Calculated properties

| compound | space group | case | theory | result |
|---|---|---|---|---|
| cubic double perovskite Sr2AlTaO6 | - | (100) slab, terminated by AlTaO4 over Sr2O2 and, on the other side, terminated by Sr2O2 over AlTaO4 | r2SCAN meta-GGA | mean surface energy γ 1.43 J m-2; filled surface-state position with respect to the VB maximum 0.88 eV; average isotropic surface stress (positive = tensile) 3.0 N/m |
| Hf4TaC5 | R-3m | (0001) slab, terminated by Hf over C, Hf, C, Hf, C and Hf and, on the other side, terminated by C over Ta | r2SCAN meta-GGA | mean surface energy γ 4.89 J m-2; average isotropic surface stress (positive = tensile) -2.0 N/m |